Simulation summary

* a-HfO$_{2}$ slab with 6.7 surface OH per nm², reaction O-H* + RuCpEt(CO)2 → O-Ru(C5H5)(CO)2* + C2H6 (RuCpEt(CO)2 = dicarbonyl(cyclopentadienyl)(ethyl)ruthenium), 1.19 nm² surface unit cell: optB88-vdW//r2SCAN+rVV10 (remark: not checked against measurements; one patch of a glass that a learned potential made) reaction energy to the adsorbed products, relative to the separated reactants -1.25 eV, reaction energy to the fully separated products, referenced to the separated reactants -0.84 eV, gaseous product desorption energy 0.41 eV